crystal	symmetry	theory	result
MgAgIn	P-62m	r2SCAN	absolute value of eQV_zz/h at the indium nucleus 113 MHz; highest In NQR frequency 18.5 MHz
Sc2ZrAl5	I4/mmm	r2SCAN	absolute value of eQV_zz/h at the zirconium nucleus 13.4 MHz; highest Zr NQR frequency 4.03 MHz
Hf3NiAl3Si2	P-62m	r2SCAN	absolute value of eQV_zz/h at the nickel nucleus 13.2 MHz; highest Ni NQR frequency 6.58 MHz; principal EFG component Vzz at the Al site -1.31 ×10²¹ V/m²; Al-site field-gradient asymmetry parameter 0.51; absolute value of eQV_zz/h at the aluminum nucleus 4.66 MHz; highest Al NQR frequency 1.34 MHz
Cs4NaPu3O12	I4/m	r2SCAN+U	absolute value of eQV_zz/h at the sodium nucleus 0.827 MHz; highest Na NQR frequency 0.414 MHz
Ca2Au7In	P-4m2	r2SCAN	absolute value of eQV_zz/h at the indium nucleus 25.4 MHz; highest In NQR frequency 4.24 MHz
C16H21BrO	P21	r2SCAN+rVV10	absolute value of eQV_zz/h at the bromine nucleus 534 MHz; highest Br NQR frequency 268 MHz
NiCuSn4	P4/mmm	r2SCAN	absolute value of eQV_zz/h at the copper nucleus 0.540 MHz; highest Cu NQR frequency 0.270 MHz; principal EFG component Vzz at the Sn site 3.64 ×10²¹ V/m²; Sn-site field-gradient asymmetry parameter 0.98
Sr3RuN3	P63/m	r2SCAN	absolute value of eQV_zz/h at the ruthenium nucleus 41.3 MHz; highest Ru NQR frequency 12.4 MHz; principal EFG component Vzz at the N site -0.29 ×10²¹ V/m²; N-site field-gradient asymmetry parameter 0.16; absolute value of eQV_zz/h at the nitrogen nucleus 0.142 MHz; highest N NQR frequency 0.112 MHz
CaZnSb2	I4/mmm	r2SCAN+rVV10	absolute value of eQV_zz/h at the zinc nucleus 3.77 MHz; highest Zn NQR frequency 1.13 MHz
SrCaAu	I4mm	r2SCAN	absolute value of eQV_zz/h at the calcium nucleus 1.02 MHz; highest Ca NQR frequency 0.218 MHz
LaPdCuGa2	I-4m2	r2SCAN	absolute value of eQV_zz/h at the palladium nucleus 84.1 MHz; highest Pd NQR frequency 25.2 MHz; principal EFG component Vzz at the Cu site 0.79 ×10²¹ V/m²; Cu-site field-gradient asymmetry parameter 0.00; absolute value of eQV_zz/h at the copper nucleus 4.19 MHz; highest Cu NQR frequency 2.10 MHz
VGa12Al6	R-3	r2SCAN	absolute value of eQV_zz/h at the aluminum nucleus 6.28 MHz; highest Al NQR frequency 1.88 MHz
Y2TeS2	P-3m1	r2SCAN+rVV10	absolute value of eQV_zz/h at the sulfur nucleus 1.72 MHz; highest S NQR frequency 0.858 MHz
Y2PdGa	Amm2	r2SCAN	absolute value of eQV_zz/h at the gallium nucleus 26.9 MHz; highest Ga NQR frequency 13.5 MHz
LaZnPO	P4/nmm	r2SCAN	absolute value of eQV_zz/h at the oxygen nucleus 0.471 MHz; highest O NQR frequency 0.141 MHz
SrNiBi3	Pmn21	r2SCAN+rVV10	absolute value of eQV_zz/h at the nickel nucleus 11.5 MHz; highest Ni NQR frequency 5.73 MHz
Ca2PdPt3	R-3m	r2SCAN	absolute value of eQV_zz/h at the palladium nucleus 183 MHz; highest Pd NQR frequency 55.0 MHz
La8CoRuPt2	P2/m	r2SCAN	absolute value of eQV_zz/h at the ruthenium nucleus 92.0 MHz; highest Ru NQR frequency 26.4 MHz
CaInSnBi	Pmmm	r2SCAN+rVV10	absolute value of eQV_zz/h at the bismuth nucleus 561 MHz; highest Bi NQR frequency 92.7 MHz
Li3Cr3SiO8	R-3m	r2SCAN+U	absolute value of eQV_zz/h at the chromium nucleus 7.87 MHz; highest Cr NQR frequency 4.08 MHz; principal EFG component Vzz at the Si site 0.65 ×10²¹ V/m²; Si-site field-gradient asymmetry parameter 0.07
TaRuPt2	P4/mmm	r2SCAN	absolute value of eQV_zz/h at the ruthenium nucleus 35.4 MHz; highest Ru NQR frequency 10.6 MHz
TiCuGeSi	P4/nmm	r2SCAN	absolute value of eQV_zz/h at the copper nucleus 6.86 MHz; highest Cu NQR frequency 3.43 MHz; principal EFG component Vzz at the Ge site 10.9 ×10²¹ V/m²; Ge-site field-gradient asymmetry parameter 0.00; absolute value of eQV_zz/h at the germanium nucleus 51.7 MHz; highest Ge NQR frequency 8.62 MHz
orthorhombic perovskite CaCoO3	-	r2SCAN+U	absolute value of eQV_zz/h at the cobalt nucleus 96.2 MHz; highest Co NQR frequency 20.6 MHz
KMnTe2	I-4m2	r2SCAN+rVV10	absolute value of eQV_zz/h at the manganese nucleus 3.04 MHz; highest Mn NQR frequency 0.911 MHz; principal EFG component Vzz at the Te site 4.43 ×10²¹ V/m²; Te-site field-gradient asymmetry parameter 0.93